First-principles data

crystal; space group; system; method; remark; result
GaInO4Zn; R3m; As_i center, growth conditions chosen to minimise the dopant's formation energy, As chemical potential 0 eV referenced to the element; r²SCAN with HSE06 band edges + a hydrogenic model with r²SCAN's band mass; "a lower state may be missing; not checked against measurements"; ΔE_f(q = 0) with the Fermi energy at the VBM 4.95 eV
dried amorphous SiO2, with strained, exposed Si and 1.4 free OH per nm²; -; reaction Si3H8 → SiH(SiH3)2* + H* (opening one of the surface's Si-O bonds), 1.45 nm² cell; r²SCAN+rVV10; "one patch of a glass that a learned potential made; the slab has a lower form"; "d_TS(Si–O) of the bond formed in the reaction 2.10 angstrom; d_TS(H–Si) of the bond formed in the reaction 1.60 angstrom; d_TS(Si–H) of the bond cleaved in the reaction 1.66 angstrom; d_TS(O–Si) of the bond cleaved in the reaction 1.87 angstrom; lower bound on the magnitude of the imaginary vibrational frequency at the transition state 165 1/cm; zero-point correction to the TS energy referenced to the separated reactants 0.07 eV"